Crystal	Symmetry	Case	Method	Result
AlAsS2Se2	P-4	-1% uniaxial strain along [110]	PET-OMat-S+D3(BJ) (machine-learned potential)	energy relative to the unstrained structure 0.074 meV/atom; uniaxial stress σ (positive in tension) -0.084 GPa
wurtzite CdTe	P63mc	+0.8% biaxial strain in the (0001) plane	SevenNet-l3i5+D3(BJ) (machine-learned potential)	energy relative to the unstrained structure 0.860 meV/atom; mean in-plane stress (negative in compression) 0.491 GPa
orthorhombic PtGe	-	biaxially strained by -2.4% in the (001) plane	MACE-MPA-0 (machine-learned potential)	energy relative to the unstrained structure 12.25 meV/atom; mean in-plane stress (negative in compression) -4.999 GPa
Nb$_2$Cr$_2$CN	P4mm, tetragonal	uniaxial strain ε = -1.5% along [100]	PET-OMat-S (machine-learned potential)	energy relative to the unstrained structure 2.378 meV/atom; uniaxial stress σ (positive in tension) -4.483 GPa
ordered Sn$_{0.5}$Ge$_{0.25}$Si$_{0.25}$O$_2$	Pm, monoclinic	biaxially strained by +0.5% in the (001) plane	rigid-ion Morse (force field)	energy relative to the unstrained structure 0.583 meV/atom; mean in-plane stress (negative in compression) 1.824 GPa
MgGa$_2$GeN$_4$	I$\bar{4}$, tetragonal	biaxially strained by +0.75% in the (001) plane	PET-OMat-S (machine-learned potential)	energy relative to the unstrained structure 0.999 meV/atom; mean in-plane stress (negative in compression) 1.760 GPa
Nb$_7$MoN$_8$	Pmm2, orthorhombic	biaxially strained by +2.4% in the (010) plane	MACE-MPA-0 (machine-learned potential)	energy relative to the unstrained structure 17.77 meV/atom; mean in-plane stress (negative in compression) 10.92 GPa
Mo2S2TeSe	P3m1	-1% uniaxial strain along [11-20]	rev-vdW-DF2	energy relative to the unstrained structure 1.198 meV/atom; uniaxial stress σ (positive in tension) -1.808 GPa
AlBN2	Cm	+0.5% biaxial strain in the (001) plane	PET-OMat-S (machine-learned potential)	energy relative to the unstrained structure 0.679 meV/atom; mean in-plane stress (negative in compression) 2.468 GPa
KLaAu$_4$O$_8$	I$\bar{4}$, tetragonal	+2% biaxial strain parallel to (001), zero out-of-plane strain	SevenNet-0 (machine-learned potential)	energy relative to the unstrained structure 6.129 meV/atom; mean in-plane stress (negative in compression) 3.159 GPa
ordered GaTe$_{0.5}$Se$_{0.5}$	P6$_3$mc, hexagonal	biaxially strained by -1.5% in the (0001) plane	DFT (LDA)	energy relative to the unstrained structure 4.188 meV/atom; mean in-plane stress (negative in compression) -1.692 GPa
Ga$_3$Al$_4$PAs$_6$	Cm, monoclinic	+2% biaxial strain parallel to (100), zero out-of-plane strain	PET-MAD-S 1.6 (machine-learned potential)	energy relative to the unstrained structure 9.120 meV/atom; mean in-plane stress (negative in compression) 3.128 GPa
ordered W$_{0.5}$Mo$_{0.5}$S$_{1.5}$Te$_{0.5}$	P3m1, trigonal	biaxially strained by +1.6% in the (0001) plane	MACE-MPA-0+D3(BJ) (machine-learned potential)	energy relative to the unstrained structure 7.541 meV/atom; mean in-plane stress (negative in compression) 3.795 GPa
MgCd$_2$Se$_3$	P2$_1$, monoclinic	uniaxial strain ε = +1% along [010]	PET-OMAD-S (machine-learned potential)	energy relative to the unstrained structure 0.312 meV/atom; uniaxial stress σ (positive in tension) 0.372 GPa
hexagonal Mg$_2$Ni	-	biaxially strained by +2.4% in the (10$\bar{1}$0) plane	PET-OMAD-S (machine-learned potential)	energy relative to the unstrained structure 7.218 meV/atom; mean in-plane stress (negative in compression) 2.804 GPa
rock-salt InN	Fm$\bar{3}$m, cubic	biaxially strained by -1.5% in the (001) plane	DFT-PBEsol	energy relative to the unstrained structure 5.884 meV/atom; mean in-plane stress (negative in compression) -5.005 GPa